PET-OMat-S (machine-learned potential) predicts that RhNiAl2 (C2/m) has a B$_0$ of 148 GPa. PET-OMat-S+D3(BJ) (machine-learned potential) gives Sr2MgWO6 (Fm-3m) a cell volume per atom of 12.6 Å³/atom.